- pristine Rh(111), surface Rh atom (bonded to H and 9 Rh; 0.1 Å above the adsorbate-free surface's top heavy atom) beside intact adsorbed SiMe4, coverage 1.01 per nm²: r²SCAN on r²SCAN+rVV10 geometries ground-state partial charge on Rh from Bader analysis 0.00 e, final-state Bader charge of Rh, including the core-hole charge -0.11 e